{"compound": "NbMoSi4", "space_group": "F222", "method": "GGA-PBEsol", "magnetization M [Bohr magnetons per atom]": 0.0}